Compound	System	Functional	Remark	Result
clean Mo(110)	Cl atom (in Cl4Ta; bonded to Ta, and to Mo of the surface; one of 2 alike) of the adsorbed product of the step TaCl5 → TaCl4* + Cl*, coverage 0.89 per nm²	r²SCAN on r²SCAN+rVV10 geometries	the product may have lower forms	Cl Bader charge (ground state) -0.63 e; Q_Bader of Cl (final state, incl. core-hole charge) -0.06 e; number of electrons gained by the adsorbate on core-hole formation from Bader analysis, which overestimates the charge transfer 0.72; spread of the Cl 2p3/2 initial-state shifts across like atoms (highest minus lowest) 0.08 eV
hydroxylated α-cristobalite SiO₂(101) (single silanols, 4.9 OH/nm²)	Cl atom (in AlClH2N; bonded to Al) of the adsorbed product of the step O-AlCl2* + NH3 → O-AlCl(NH2)* + HCl (earlier: AlCl3 monomer binds at O-H and loses Cl as HCl), coverage 0.61 per nm²	r²SCAN on r²SCAN+rVV10 geometries	the product may have lower forms	Cl Bader charge (ground state) -0.82 e; Q_Bader of Cl (final state, incl. core-hole charge) 0.03 e; number of electrons gained by the adsorbate on core-hole formation from Bader analysis, which overestimates the charge transfer 0.12
hydroxylated monoclinic HfO2(-111), with 2.3 terminal OH and 2.3 bridging OH per nm²	Cl atom (in Cl2HHfO; bonded to Hf, and to Hf of the surface) of the adsorbed product of the step O-HfCl3* + H2O → O-HfCl2(OH)* + HCl (earlier: HfCl4 binds at O-H and loses Cl as HCl), coverage 0.76 per nm²	r²SCAN on r²SCAN+rVV10 geometries	the product may have lower forms	Cl Bader charge (ground state) -0.71 e; Q_Bader of Cl (final state, incl. core-hole charge) 0.03 e; number of electrons gained by the adsorbate on core-hole formation from Bader analysis, which overestimates the charge transfer 0.22
hydroxylated alpha-phase Al₂O₃ (0001) with 15.3 × 10¹⁴ bridging OH groups per cm²	Cl atom (bonded to Ge; accepting 2 H bonds from O; one of 2 alike) of intact adsorbed GeCl2, coverage 0.73 per nm²	r²SCAN on r²SCAN+rVV10 geometries	-	Cl Bader charge (ground state) -0.63 e; Q_Bader of Cl (final state, incl. core-hole charge) 0.06 e; number of electrons gained by the adsorbate on core-hole formation from Bader analysis, which overestimates the charge transfer 0.16; spread of the Cl 2p3/2 initial-state shifts across like atoms (highest minus lowest) 0.12 eV
(2×2)-O/Ru(0001) (0.25 ML, hcp hollow)	Cl atom (bonded to Hf) of intact adsorbed HfCl4, coverage 0.99 per nm²	r²SCAN on r²SCAN+rVV10 geometries	-	Cl Bader charge (ground state) -0.59 e; Q_Bader of Cl (final state, incl. core-hole charge) 0.05 e; number of electrons gained by the adsorbate on core-hole formation from Bader analysis, which overestimates the charge transfer 0.66